Simulation summary

Task: estimate the r²SCAN result for Al2 Ga1 O7 P1 in Cm.
Answer: avg. distance from Al to its 5 NNs 1.864 angstrom and avg. distance from Ga to its 5 NNs 1.926 angstrom